Calculated properties

PBEsol run on SrCd4 [I4/mmm] finished: density of states N(E) averaged over approximately EF ± 0.2 eV = 0.509 states/eV per atom
HSE06 run on Li4PoTe [P4/mmm] finished: calculated band gap = 2.75 eV
HSE06 run on Ba3ZnN2O [P4/mmm] finished: calculated band gap = 1.26 eV
LDA run on LaPtSn [P-6m2], biaxially strained by -3.6% in the (11-20) plane finished: calculated band gap = 0.00 eV
r2SCAN run on AuIn2Ag2Sb [R-3m] finished: density of states N(E) averaged over approximately EF ± 0.2 eV = 0.353 states/eV per atom, polarization-averaged intraband plasma energy = 6.054 eV, ωp (basal plane) = 6.050 eV, c-axis Drude plasma frequency = 6.063 eV, ⟨ρλ⟩ (orientational average) = 13.69 10⁻¹⁶ Ω m², basal-plane ρλ = 13.53 10⁻¹⁶ Ω m²
PET-OMat-S (machine-learned potential) run on Ba2IrO4 [I4/mmm], [100], [001] shear strain component = +2.4% finished: wavenumber of the lowest-lying optical phonon at the Brillouin zone centre (negative if imaginary) = 90.47 cm-1
rev-vdW-DF2 run on rhombohedral WS2, under an applied pressure of 3 GPa finished: calculated lowest direct band-gap energy E_dir = 1.941 eV [measured: WS2 (3R, R3m) at ambient pressure: smallest direct gap 2.06 eV (77 K, A exciton transition energy, exciton binding not added)]
PBEsol run on Sr3LaY3O9 [R3] (remark: doubtful) finished: harmonic mean of the directional hole effective masses = 2.174 m_e
WC run on InGa2As2Sb [P3m1] finished: enthalpy of formation = -0.14 eV per atom
r2SCAN run on AgAl4 [C2/m], with the lattice vectors of AgZn4 finished: electron-phonon coupling strength λ = 0.332, 300 K electron mean free path = 18.93 nm
PBEsol run on InGa2Al3As4Sb2 [Cm], uniaxially strained by +3% along [100], zero transverse strain (remark: without LO-TO splitting) finished: highest phonon wavenumber at q = 0 (without LO–TO splitting) = 337 cm-1
MACE-MPA-0 (machine-learned potential) run on MnPd2In [Fm-3m], biaxially strained by +0.75% in the (001) plane (remark: without LO-TO splitting) finished: highest phonon wavenumber at q = 0 (without LO–TO splitting) = 159 cm-1
PBEsol run on ordered Si0.25Ge0.75 [I-42d] finished: wavenumber of the lowest-lying optical phonon at the Brillouin zone centre (negative if imaginary) = 80.63 cm-1
r2SCAN+rVV10 run on Ti2ZrNi [P4/mmm] finished: enthalpy of formation = -0.15 eV per atom
HSE06 run on Nb2WCN2 [Amm2], [010], [001] shear strain component = +1.5% finished: density of states N(E) averaged over approximately EF ± 0.2 eV = 0.082 states/eV per atom, strain energy per atom = 1.713 meV per atom, τ = 3.475 GPa
LDA run on LaCoGa3 [I4mm] finished: enthalpy of formation = -0.51 eV per atom
r2SCAN run on WRuAg2 [Amm2] finished: density of states N(E) averaged over approximately EF ± 0.2 eV = 0.626 states/eV per atom
vdW-DF-C09 run on Ga2B4As3Sb3 [P3m1], biaxially strained by -1% in the (0001) plane finished: calculated lowest direct band-gap energy E_dir = 0.393 eV
PBEsol+DMFT run on Rh3Co2 [I4/mmm] finished: maximum dynamically screened moment of a d shell in the paramagnetic state = 0.813 Bohr magnetons, maximum instantaneous local moment of a d shell = 1.691 Bohr magnetons, m*/m_band = 1.871
HSE06 run on ordered Cd0.2Zn0.8O [R3m] finished: calculated lowest direct band-gap energy E_dir = 1.700 eV
r2SCAN run on ZrPtO4 [I41md] finished: electron band mass = 1.17 m_e
r2SCAN+SOC run on Hf2Ir [I4/mcm] finished: density of states N(E) averaged over approximately EF ± 0.2 eV = 0.836 states/eV per atom
r2SCAN run on Pd6AgAu3Sb2 [Cm] (remark: doubtful: it relaxed to a cell whose proportions differ from the given one's by over 8%) finished: B0 = 139 GPa
r2SCAN run on CsAu3S2 [P-3m1] finished: calculated lowest direct band-gap energy E_dir = 2.545 eV
r2SCAN run on Ta4GaInC2 [P-6m2], with the lattice vectors of Ta4GaAlC2 finished: electrical resistivity at 300 K = 19.5 micro-ohm cm
rev-vdW-DF2 run on Ta4W [R-3m] finished: volume per atom = 17.5 Å^3/atom
r2SCAN run on Ag2PtF6 [R-3], [1-100], [0001] shear strain component = +1.5% finished: mean nearest-neighbour (NN) spacing = 2.055 Å, shortest bond length from Ag to its first coordination sphere = 2.432 Å, longest Ag–neighbour distance in the first coordination sphere = 2.641 Å
PBEsol run on Sc3ZnN [Pm-3m] finished: wavenumber of the lowest-lying optical phonon at the Brillouin zone centre (negative if imaginary) = 137.8 cm-1
PBEsol run on NaInO2 [P63/mmc], with the lattice vectors of NaYO2 finished: wavenumber of the lowest-lying optical phonon at the Brillouin zone centre (negative if imaginary) = 26.73 cm-1, mean electronic dielectric constant ε∞ = 4.226, n_avg (long-wavelength limit, mean over directions) = 2.056
r2SCAN run on Ba3NiO4 [R-3c], uniaxial strain ε = -1.2% along [11-20] finished: net magnetization = 0.25 Bohr magnetons per atom
r2SCAN+D3(BJ) run on Hf3S5Se [Cm] finished: enthalpy of formation = -1.83 eV per atom
SCAN run on Zr2CoAl8 [P4/mmm] finished: volume per atom = 16.2 Å^3/atom